First-principles data

| Crystal | System | Method | r(Ta–N) of the scissile bond [Å] | Tantalum-nitrogen bond order from Mayer analysis for the bond that the reaction breaks | r(H–O) of the scissile bond [Å] | Hydrogen-oxygen bond order from Mayer analysis for the bond that the reaction breaks | Ta-O bond distance (bond that forms during the reaction) [Å] | Ta-O Mayer bond order (bond formed by the reaction) |
|---|---|---|---|---|---|---|---|---|
| the product complex of the gas-phase protolysis Ta((CH3)3CN)(N(CH3)2)3 + CH3CH(CH3)OH → Ta(CH3CH(CH3)O)((CH3)3CN)(N(CH3)2)2 + HN(CH3)2 | singlet | ωB97X-D3(BJ) | 2.41 | 0.33 | 2.55 | 0.00 | 1.98 | 0.91 |